Within r2SCAN+D4, ClGaTe in Pca21, No. 29 is found to have a barrier to sliding of 1.80 meV/Å².

PbCN2 in Pnma was studied in r2SCAN+rVV10, where its barrier to sliding equals 8.85 meV/Å² and its barrier to sliding, at the harder gap if there are two equals 8.85 meV/Å².

I2OTa in C2/m, No. 12 was studied in r2SCAN+rVV10, where its barrier to sliding equals 4.35 meV/Å² and its barrier to sliding, at the harder gap if there are two equals 4.35 meV/Å².

Within r2SCAN+rVV10, Br3Rh in C2/m, No. 12 is found to have a barrier to sliding of 1.14 meV/Å² and a barrier to sliding, at the harder gap if there are two of 1.14 meV/Å².